DFT results

crystal, symmetry, case, theory, remark, result, experimental value
ordered In0.5Ga0.5N, Pmc2_1, -, GFN1-xTB (tight binding), -, cell volume per atom 14.9 Å3/atom, -
4H-zinc selenide, P6_3mc, -, GGA-PBEsol, -, theoretical band gap 1.26 eV, "ZnSe (zincblende, F-43m): band gap = 2.7 eV (298 K)"
BiPd2Co2SbAs2, Pmm2, 1/1 superlattice, r²SCAN, -, heat of formation -0.11 eV/atom, -
Ni2LaGe2, I4/mmm, -, PET-OMat-S (machine-learned potential), -, cell volume per atom 17.5 Å3/atom, -
Ni2Pd2SiGe3, Pm, 1 + 1 superlattice, PET-OMat-S (machine-learned potential), -, heat of formation -0.38 eV/atom, -
Mg2PbHgSe4, P3m1, 2/2 superlattice, GGA-PBEsol, doubtful, hole effective mass (harmonic mean over directions) 0.258 m_e, -
SnZrSe2S2, Cmm2, 2/2 superlattice, GGA-PBEsol, -, heat of formation -0.78 eV/atom, -
AlSc2InO6, R3, -, MACE-MPA-0 (machine-learned potential), -, cell volume per atom 11.4 Å3/atom, -
Ni2RuPtGe4, Pm, -, PET-OMat-S (machine-learned potential), -, "shear modulus (VRH average) 47.24 GPa; modulus of elasticity (Hill average) 127.4 GPa; highest zone-center phonon frequency of the computed cell 272.9 cm-1; Poisson's ratio (Hill) 0.348; longitudinal acoustic velocity (polycrystalline average) 4.569 km s⁻¹; speed of sound (shear waves, polycrystal) 2.204 km s⁻¹", -
GaAlIn2O6, P-3m1, 2/2 superlattice, MACE-MPA-0+D3(BJ) (machine-learned potential), -, cell volume per atom 11.4 Å3/atom, -
Ti2WMoSi4, Pmm2, -, r²SCAN, -, DOS near EF (about ±0.4 eV) 0.403 states/eV per atom, -
ZnAlPS, R3m, -, LDA, -, hole effective mass (harmonic mean over directions) 0.348 m_e, -
Al2YGe2, P-3m1, -, GGA-PBEsol, -, DOS near EF (about ±0.4 eV) 0.293 states/eV per atom, -
VAsBr, -, "two-dimensional (2D) nanosheet, bilayer, 180° twist, As above a hollow site", LDA, -, theoretical band gap 0.00 eV, -
zirconium disulfide, -, two-dimensional (2D) nanosheet, HSE, -, theoretical minimum direct band gap 2.579 eV, -
BiSbSeTe2, -, "sheet, two layers, turned 180°, Te over Sb", PBEsol+D3, -, theoretical band gap 0.46 eV, -